Simulation summary

compound; space group; case; functional; remark; result
PbFCl-type NdOCl; -; missing Nd atom (v_Nd), in the growth that favours it most; r2SCAN with HSE06 band edges; -; formation energy with Fermi level at valence band top (charge -3) 10.97 eV
C10H14B2CdCl4N2O4; P-1; F substituting for O (F_O), site 2i at 0.2 0.2 0.5, in equilibrium with the phases into which the crystal would decompose; r2SCAN+rVV10 with HSE06 band edges; further charges may be stable; formation energy with Fermi level at valence band top (charge +1) -1.06 eV
BaZn3V2O8(OH)2; R-3m; missing H atom (Va_H), in the growth that favours it most; r2SCAN with HSE06 band edges; "further charges may be stable; By its imaginary polar vibration the perfect crystal would distort at 0 K, and these numbers are for the undistorted form"; "formation energy with Fermi level at valence band top (charge 0) 1.94 eV; formation energy with Fermi level at valence band top (charge -1) 3.13 eV"
Ge3Sb2O9; P63/m; interstitial H, in the growth that favours it most; r2SCAN+rVV10 with HSE06 band edges; -; "formation energy with Fermi level at valence band top (charge +1) -1.29 eV; formation energy with Fermi level at valence band top (charge -1) 4.14 eV"